Calculated properties

## hexagonal Al2Cu4HfCa (space group P-6m2)
r²SCAN results
electronic DOS at the Fermi energy: 0.43 per eV per atom

## cubic Ga2V4C (space group Fd-3m)
r²SCAN results
average partial charge on vanadium by Bader partitioning: 0.91 e
average partial charge on gallium by Bader partitioning: -0.90 e
average partial charge on carbon by Bader partitioning: -1.83 e

## tetragonal GaMgLa2 (space group P4/mmm)
r²SCAN results
magnetic moment: 0.04 μ_B/atom

## triclinic C24H30Co2N4O16 (space group P-1)
r2SCAN+rVV10 results
magnetic moment: 0.00 μ_B/atom

## trigonal Rh12Y2P7 (space group P-3)
r²SCAN results
imaginary dielectric function ε2 (interband only) at 3 eV: 13
imaginary dielectric function ε2 (interband only) at 5 eV: 9.1

## tetragonal CdAgRb2F6 (space group I4/mmm)
r2SCAN shifted to the HSE06 gap results
RI at 589 nm (polarization ⊥ c): 1.90
n (E ∥ c, λ = 589 nm): 1.64

## orthorhombic PtCaP (space group Pmc2_1)
r²SCAN results
Ca 3d PDOS at EF (states/eV/Ca atom): 0.051
Pt 5d PDOS at EF (states/eV/Pt atom): 0.028
P 3p PDOS at EF (states/eV/P atom): 0.034

## rhombohedral IrMg2H7 (space group R-3m)
r²SCAN results
me*: 0.62 m₀

## tetragonal ZnRuY2 (space group P4/mmm)
r²SCAN results
reflectance trough wavelength: 400 nm
reflectance at the dip: 38 %

## monoclinic U3K2N6 (space group C2/m)
r²SCAN results
E(VB) − E(VB−1) in the spin channel of the valence-band maximum: 1.22 eV

## Sr5AuZn4 (space group P4/mmm)
r²SCAN results
mean atoms-in-molecules (AIM) basin volume for Sr: 21.5 Å^3
mean atoms-in-molecules (AIM) basin volume for Au: 37.7 Å^3
mean atoms-in-molecules (AIM) basin volume for Zn: 36.0 Å^3

## CeEuAgTe3 (space group Cmcm)
r2SCAN+rVV10 results
atomic volume: 31.4 Å³/atom

## L12 Rh3Hf
r²SCAN results
electronic DOS at the Fermi energy: 0.80 per eV per atom

## monoclinic BiTlP2S7 (space group P2_1/c)
r²SCAN results
average partial charge on thallium by Bader partitioning: 0.71 e
average partial charge on bismuth by Bader partitioning: 1.47 e
average partial charge on phosphorus by Bader partitioning: 1.58 e
average partial charge on sulfur by Bader partitioning: -0.76 e

## monoclinic USc2Rb3S6 (space group C2/m)
HSE06 results
calculated Eg (direct): 0.73 eV

## triclinic C24H30N8O6S2 (space group P-1)
r2SCAN+rVV10 shifted to the HSE06 gap results
calculated offset of the absorption onset above the band gap: 0.79 eV
absorption threshold for vertical transitions at α = 10 μm⁻¹: 3.23 eV
α_direct at λ = 589 nm: 0.00 per μm
ideal solar cell efficiency η (thickness L = 0.5 μm, direct absorption): 4.7 %